DFT-PBE run on LuNi4Sn (space group F-43m, #216), neutral Lu monovacancy (V_Lu), 24 atoms/cell finished: average nearest-neighbor outward relaxation at the defect site = -0.083 Å, largest displacement magnitude among host-lattice atoms = 0.507 Å
DFT-PBE run on Zn4ZrP2As2 (space group P4/mmm, #123), neutral antisite As on the Zn sublattice (As_Zn), 36 atoms/cell finished: average nearest-neighbor outward relaxation at the defect site = 0.071 Å, largest displacement magnitude among host-lattice atoms = 0.200 Å
DFT-PBE run on SnGe2SiO8 (space group Cmm2, #35), neutral O monovacancy (V_O) (next to 1 Ge, 1 Si and 1 Sn), 24 atoms/cell finished: average nearest-neighbor outward relaxation at the defect site = -0.080 Å, largest displacement magnitude among host-lattice atoms = 0.337 Å
DFT-PBE run on MgCdZnO3 (space group P3m1, #156), neutral Zn monovacancy (V_Zn), 24 atoms/cell finished: average nearest-neighbor outward relaxation at the defect site = 0.232 Å, largest displacement magnitude among host-lattice atoms = 0.263 Å